{"formula": "monoclinic TiVLiSe₄", "sg": "Cm", "case": "(010) slab, 5.2 Å thick layer", "xc": "r²SCAN", "magnetic moment [μB/atom]": 0.15}
{"formula": "rhombohedral Ni₄CoFe₂", "sg": "R3m", "xc": "r²SCAN", "magnetic moment [μB/atom]": 1.46}
{"formula": "TiNbVSn", "sg": "F-43m", "case": "(110) surface, 9.1 Å film", "xc": "r²SCAN", "remark": "doubtful", "magnetic moment [μB/atom]": 0.06}
{"formula": "NbV2Ga2", "case": "(001) film, about 10 Å thick ({110} on the underlying tetragonal axes), with Ti for the outermost V", "xc": "GGA-PBEsol", "remark": "doubtful", "magnetic moment [μB/atom]": 0.06}
{"formula": "AgAu₄Pd₄", "case": "(100) slab, slab thickness of about 8 Å, indexed in the ordered cell, Au atoms nearest the surface replaced with Ni", "xc": "r²SCAN", "magnetic moment [μB/atom]": 0.36}
{"formula": "trigonal Ni₅Pd", "sg": "P-3m1", "case": "(10-10) slab, 4.4 Å thick layer", "xc": "r2SCAN+rVV10", "magnetic moment [μB/atom]": 0.79}
{"formula": "rhombohedral NdOF", "xc": "r²SCAN", "magnetic moment [μB/atom]": 1.00}
{"formula": "rutile VO₂", "case": "(100) slab, 4.5 Å thick layer", "xc": "GGA-PBEsol", "magnetic moment [μB/atom]": 0.33}
{"formula": "orthorhombic Ir₅VNb₂", "sg": "Amm2", "xc": "revTPSS", "magnetic moment [μB/atom]": 0.13}
{"formula": "monoclinic Ga₃Fe₇", "sg": "C2/m", "xc": "LDA", "magnetic moment [μB/atom]": 1.62}
{"formula": "rhombohedral ErCsS₂", "sg": "R-3m", "xc": "r²SCAN", "magnetic moment [μB/atom]": 0.75}
{"formula": "SrMn2F6", "sg": "C2/m", "case": "(010) surface, 4.1 Å film", "xc": "HSE", "remark": "not the ground state", "magnetic moment [μB/atom]": 1.11}
{"formula": "orthorhombic NiTbMg", "sg": "Cmcm", "case": "(001) slab, 9.8 Å thick layer", "xc": "GGA-PBEsol", "magnetic moment [μB/atom]": 2.01}
{"formula": "monoclinic Cu₃Co₂Pt", "sg": "Pm", "xc": "GGA-PBEsol", "magnetic moment [μB/atom]": 0.54}
{"formula": "tetragonal Co₂RuGeSi₂", "sg": "P4mm", "xc": "r²SCAN", "magnetic moment [μB/atom]": 0.31}
{"formula": "Mn₃N", "case": "(11-20) slab, ca. 8 Å thick", "xc": "GGA-PBEsol", "remark": "doubtful", "magnetic moment [μB/atom]": 0.50}
{"formula": "VLuO₃ perovskite", "case": "(100) slab, 8.3 Å thick layer", "xc": "HSE", "magnetic moment [μB/atom]": 0.40}
{"formula": "hexagonal CuGdGe", "sg": "P6₃/mmc", "case": "(11-20) slab, 4.2 Å thick layer", "xc": "PBEsol+SOC", "magnetic moment [μB/atom]": 2.33}
{"formula": "orthorhombic NiCo₃SiGe", "sg": "Pmn2₁", "case": "(100) slab, 7.4 Å thick layer", "xc": "GGA-PBEsol", "magnetic moment [μB/atom]": 0.39}
{"formula": "Ni5Ge", "sg": "Cmme", "xc": "BEEF-vdW", "magnetic moment [μB/atom]": 0.13}
{"formula": "tetragonal Pd₂Ti₃", "sg": "P4/mmm", "case": "(101) slab, 11.2 Å thick layer", "xc": "rMS-RPBEl", "magnetic moment [μB/atom]": 0.27}
{"formula": "trigonal ZnVSrF₆", "sg": "P312", "case": "(11-20) slab, 10.8 Å thick layer", "xc": "HISS", "magnetic moment [μB/atom]": 0.33}
{"formula": "monoclinic SnVS₄", "sg": "P2₁/c", "case": "(001) slab, 9.3 Å thick layer", "xc": "GGA-PBEsol", "magnetic moment [μB/atom]": 0.14}
{"formula": "GaPtCoMn", "case": "(110) slab, about 8 Å thick, with iron in place of the outermost cobalt", "xc": "SOGGA", "magnetic moment [μB/atom]": 1.35}
{"formula": "monoclinic Ta₂FeInO₈", "sg": "Cm", "xc": "GGA-PBEsol", "magnetic moment [μB/atom]": 0.42}
{"formula": "CdCl2-type CoCl₂", "xc": "HSE", "magnetic moment [μB/atom]": 1.00}
{"formula": "monoclinic VZrHfTe₆", "sg": "Cm", "xc": "v2-sregTM", "magnetic moment [μB/atom]": 0.18}
{"formula": "Ni5Pt3Pd6Al2", "sg": "C2", "xc": "GGA-PBEsol", "remark": "doubtful", "magnetic moment [μB/atom]": 0.23}
{"formula": "tetragonal Ni₂PdCo", "sg": "I-4m2", "xc": "HISS", "remark": "doubtful: the cells may be in different spin or electronic states, so their differences needn't come from the stated change", "magnetic moment [μB/atom]": 1.08}
{"formula": "tetragonal ZnFe", "sg": "P4/mmm", "xc": "HSE", "magnetic moment [μB/atom]": 1.42}
{"formula": "Na4NpO5", "sg": "I4/m", "xc": "HSE", "magnetic moment [μB/atom]": 0.10}
{"formula": "tetragonal Co₂RhIr", "sg": "I-4m2", "xc": "vdW-DF-cx", "magnetic moment [μB/atom]": 0.61}